Computed values

- CaAl2Si2-type BaCd2As2: r2SCAN+rVV10 rms displacement at 298 K (Ba, c) 0.100 Å, rms displacement at 298 K (Ba, perpendicular to c) 0.097 Å, rms displacement at 298 K (Cd, c) 0.109 Å, rms displacement at 298 K (Cd, perpendicular to c) 0.110 Å, rms displacement at 298 K (As, c) 0.097 Å, rms displacement at 298 K (As, perpendicular to c) 0.094 Å
- SrFe2O4 (P2_1/m, no. 11): r2SCAN+U rms displacement at 298 K (O, a) 0.072 Å, rms displacement at 298 K (O, b) 0.078 Å, rms displacement at 298 K (O, c) 0.074 Å
- Cu6Fe2SnS8 (P-4m2, no. 115): r2SCAN rms displacement at 298 K (Cu, c) 0.122 Å, rms displacement at 298 K (Cu, perpendicular to c) 0.118 Å, rms displacement at 298 K (Fe, c) 0.074 Å, rms displacement at 298 K (Fe, perpendicular to c) 0.094 Å, rms displacement at 298 K (Sn, c) 0.093 Å, rms displacement at 298 K (Sn, perpendicular to c) 0.090 Å
- Ba3In2P4 (Pnnm, no. 58): r2SCAN+rVV10 rms displacement at 298 K (Ba, a) 0.126 Å, rms displacement at 298 K (Ba, b) 0.107 Å, rms displacement at 298 K (Ba, c) 0.094 Å, rms displacement at 298 K (In, a) 0.102 Å, rms displacement at 298 K (In, b) 0.090 Å, rms displacement at 298 K (In, c) 0.099 Å
- NiSeO3 (Pnma): r2SCAN+U rms displacement at 298 K (Ni, a) 0.073 Å, rms displacement at 298 K (Ni, b) 0.071 Å, rms displacement at 298 K (Ni, c) 0.071 Å, rms displacement at 298 K (Se, a) 0.063 Å, rms displacement at 298 K (Se, b) 0.069 Å, rms displacement at 298 K (Se, c) 0.062 Å
- ordered BeGe0.5Si0.5P2 (I-4, no. 82): r2SCAN rms displacement at 298 K (Be, c) 0.085 Å, rms displacement at 298 K (Be, perpendicular to c) 0.085 Å, rms displacement at 298 K (Ge, c) 0.071 Å, rms displacement at 298 K (Ge, perpendicular to c) 0.071 Å, rms displacement at 298 K (Si, c) 0.071 Å, rms displacement at 298 K (Si, perpendicular to c) 0.072 Å
- KNaTiO3 (C2/c, no. 15): r2SCAN rms displacement at 298 K (Ti, a) 0.087 Å, rms displacement at 298 K (Ti, b) 0.083 Å, rms displacement at 298 K (Ti, c) 0.068 Å, rms displacement at 298 K (O, a) 0.105 Å, rms displacement at 298 K (O, b) 0.116 Å, rms displacement at 298 K (O, c) 0.093 Å
- MgSn(PO4)2 (C2/m, no. 12): r2SCAN rms displacement at 298 K (Mg, a) 0.076 Å, rms displacement at 298 K (Mg, b) 0.104 Å, rms displacement at 298 K (Mg, c) 0.079 Å, rms displacement at 298 K (Sn, a) 0.062 Å, rms displacement at 298 K (Sn, b) 0.063 Å, rms displacement at 298 K (Sn, c) 0.060 Å